DFT results

Crystal & Symmetry & Functional & Hole eff. mass (directional harmonic avg.) [m_0] \\
\hline
hexagonal dithallium carbonate & P6₃/mcm & DFT-PBEsol & 0.359 \\
orthorhombic ordered Zr₀.₅Ti₀.₅O₂ & Pmmm & DFT-r2SCAN & 2.214 \\